Calculated properties

SrCuSeF (P4/nmm) (-0.75% biaxial strain in the (001) plane) was studied in r²SCAN, where its electron effective mass equals 0.28 mₑ.
Within GGA-PBEsol, SrCaMgPAs (Cmc2<sub>1</sub>) (+1.2% biaxial strain in the (100) plane) is found to have an electron effective mass of 0.33 mₑ.
Within GGA-PBEsol, LuGaB<sub>2</sub>O<sub>6</sub> (R-3) is found to have an electron effective mass of 0.58 mₑ.
2H-GaP (+4.5% shear strain between [1-100] and [0001]) was studied in EV93 (remark: doubtful), where its electron effective mass equals 0.21 mₑ. As measured, unstrained GaP (zincblende, F-43m) has an electron mass of 0.35 m_e.
C<sub>18</sub>H<sub>12</sub>N<sub>2</sub>S<sub>2</sub> (C2) was studied in PBEsol+D3, where its electron effective mass equals 2.87 mₑ.
CH<sub>3</sub>N<sub>3</sub>O<sub>2</sub>S (P-1) (+3% uniaxial strain along [001]) was studied in r²SCAN+D3(BJ) (remark: doubtful), where its electron effective mass equals 5.20 mₑ.
Mg3CrN4 (C2/m) was studied in r²SCAN, where its electron effective mass equals 1.21 mₑ.
Within r²SCAN, orthorhombic-I ZrO2 (Pbca) is found to have an electron effective mass of 1.44 mₑ.
Within HSE, MgHgZnTe<sub>3</sub> (Imm2) is found to have an electron effective mass of 0.11 mₑ.
Within vdW-DF, AlB<sub>2</sub>N<sub>3</sub> (C2/m) (at 1 GPa) is found to have an electron effective mass of 0.70 mₑ.
Within HSE06+D3, F (R-3m) (at 8 GPa) (remark: doubtful: two programs disagree under rVV10) is found to have an electron effective mass of 1.12 mₑ.
Within HSE, In<sub>4</sub>Al<sub>3</sub>N<sub>7</sub> (R3m) is found to have an electron effective mass of 0.20 mₑ.
Within rev-vdW-DF2, ordered GaTe<sub>0.5</sub>S<sub>0.5</sub> (R3m) (-3% uniaxial strain along [1-100], other dimensions held) is found to have an electron effective mass of 0.14 mₑ.
Zn3InAlSe6 (R3) (+1.5% biaxial strain in the (0001) plane) was studied in MVS, where its electron effective mass equals 0.21 mₑ.
anticotunnite Li<sub>2</sub>O (+1.5% uniaxial strain along [001], other dimensions held) was studied in r²SCAN-L (remark: doubtful: the differences between the cells may be largely numerical noise or rounding), where its electron effective mass equals 0.80 mₑ.
Within SCAN+rVV10, Li2Ti7Nb6O30 (P3) (-4.5% uniaxial strain along [1-100]) is found to have an electron effective mass of 3.12 mₑ.
Hf<sub>3</sub>Pt<sub>2</sub>NiGe<sub>3</sub> (P3m1) was studied in r²SCAN-L, where its electron effective mass equals 1.04 mₑ.
Within r²SCAN+D3(BJ), LaZnGeI (R-3m) is found to have an electron effective mass of 0.57 mₑ.
wurtzite BP (+4.5% shear strain between [1-100] and [11-20]) was studied in r²SCAN, where its electron effective mass equals 0.31 mₑ. Experimentally, unstrained BP (zincblende, F-43m) has an electron mass of 0.67 m_e (300 K).
KLuS<sub>2</sub> (R-3m) was studied in GGA-PBEsol, where its electron effective mass equals 0.49 mₑ.
Within HSE06+D3, C2Cl4N3P (Cmcm) (at 0.5 GPa) (remark: doubtful) is found to have an electron effective mass of 3.85 mₑ.
Within DFT-LDA, Ba<sub>2</sub>ZrPdO<sub>6</sub> (Fm-3m) (remark: doubtful) is found to have an electron effective mass of 0.38 mₑ.
Ba<sub>2</sub>CdS<sub>3</sub> (P-3m1) was studied in r²SCAN, where its electron effective mass equals 0.32 mₑ.
ZnAl<sub>4</sub>As<sub>4</sub>S (R3m) (-2.4% biaxial strain in the (0001) plane) was studied in GGA-PBEsol, where its electron effective mass equals 0.33 mₑ.